First-principles data

Within PBEsol on r2SCAN geometries, vacancy-assisted Cd migration in WC [No. 187] (on W's site, paired with a vacancy of W) (remark: not checked against measurements; activation energies built on it missed their lab check) is found to have a migration barrier within the (001) plane of 4.25 eV, an E<sub>m</sub> (3D), upper bound of 4.44 eV and an E<sub>saddle</sub>,max (solute hops) − E<sub>min</sub> (solute–vacancy pair) of 2.13 eV.